Computed values

Formula & Method & Minimum adsorbate–surface C–Al distance [Å] & Maximum C-C bond length within the adsorbate [Å] & C-N bond length of the adsorbed species [Å] \\
\hline
CH$_3$C(CH$_2$)NH$_2$ on the θ-CuAl$_2$(101) surface terminated by Al and Cu & rev-vdW-DF2 & 2.19 & 1.49 & 1.34 \\